First-principles data

Bi4Hf3CsSb (P3m1) was studied in r2SCAN meta-GGA, where its net magnetization equals 0.00 μB/atom.

RaNaH3 (Imma) was studied in r2SCAN meta-GGA, where its net magnetization equals 0.00 μB/atom.

wurtzite ZnS was studied in HSE06 hybrid DFT, where its net magnetization equals 0.00 μB/atom.

Within r²SCAN+rVV10, Al2BeSe4 (I-4) is found to have a net magnetization of 0.00 μB/atom.

Within r²SCAN+rVV10, MgOHBr (P-3m1) is found to have a net magnetization of 0.00 μB/atom.

Ce2O2Se (I4/mmm) was studied in r2SCAN meta-GGA, where its net magnetization equals 0.40 μB/atom.

Ba2HgB2O6 (Aea2) was studied in r²SCAN0, where its net magnetization equals 0.00 μB/atom.

Zn3Ni5 (Cmmm) was studied in r2SCAN meta-GGA, where its net magnetization equals 0.14 μB/atom.

Ti4CN3 (Pm-3m) was studied in r2SCAN meta-GGA, where its net magnetization equals 0.00 μB/atom.

CaYTe2 (P4/mmm) was studied in r2SCAN meta-GGA, where its net magnetization equals 0.00 μB/atom.

Within r2SCAN meta-GGA, BiSc2Sb (R-3m) is found to have a net magnetization of 0.00 μB/atom.

Within r2SCAN meta-GGA, NaErO2 (C2/c) (remark: 4f moments left out) is found to have a net magnetization of 0.00 μB/atom.

Within r²SCAN+rVV10, Tl4GaSi3Te9 (R-3m) is found to have a net magnetization of 0.00 μB/atom.

Within r2SCAN meta-GGA, NiLi4N2 (Pmm2) (remark: the magnetic order is undecided) is found to have a net magnetization of 0.10 μB/atom.

Within r2SCAN meta-GGA, Sn3TiGe4O16 (P2) is found to have a net magnetization of 0.00 μB/atom.

Ac3Sb2S2 (I2_13) was studied in r2SCAN meta-GGA (remark: the magnetic order is undecided), where its net magnetization equals 0.04 μB/atom.

Within rev-vdW-DF2, Föppl-structure Li2O2 is found to have a net magnetization of 0.00 μB/atom.

IrSi3As3 (P2_1) was studied in r2SCAN meta-GGA, where its net magnetization equals 0.00 μB/atom.

Within r2SCAN meta-GGA, VCrAlB2 (Cmcm) is found to have a net magnetization of 0.00 μB/atom.

Within r2SCAN meta-GGA, Tc2ReSi (P4/mmm) is found to have a net magnetization of 0.00 μB/atom.

Within r2SCAN meta-GGA, RuVSi (P6_3/mmc) is found to have a net magnetization of 0.00 μB/atom.

Within DFT (PBEsol), Nb4Ta6O7 (P4/mmm) is found to have a net magnetization of 0.00 μB/atom.

Ga4ZnN5 (I-4) was studied in r2SCAN meta-GGA, where its net magnetization equals 0.00 μB/atom.

Within r2SCAN meta-GGA, Mg2ScYB2 (P-4m2) is found to have a net magnetization of 0.00 μB/atom.

Within r2SCAN meta-GGA, Li5MgB5 (P-6m2) is found to have a net magnetization of 0.00 μB/atom.

Within r2SCAN meta-GGA, MgSc2TiN4 (P4/mmm) (remark: the magnetic order is undecided) is found to have a net magnetization of 0.01 μB/atom.

r-BS (R-3m) was studied in rev-vdW-DF2, where its net magnetization equals 0.00 μB/atom.

Within HSE06+D3, CdCuRbTe2 (Pnma) is found to have a net magnetization of 0.00 μB/atom.

Within r2SCAN meta-GGA, MoMg2O4 (Fd-3m) is found to have a net magnetization of 0.00 μB/atom.

Within r2SCAN meta-GGA, PtPd2Zr (Cmcm) is found to have a net magnetization of 0.00 μB/atom.

Zr3Nd2O9 (P-1) was studied in HSEsol (remark: 4f moments left out), where its net magnetization equals 0.00 μB/atom.

Bi2Ir5RhTi2Hf4Sb4 (P-4m2) was studied in r2SCAN meta-GGA, where its net magnetization equals 0.00 μB/atom.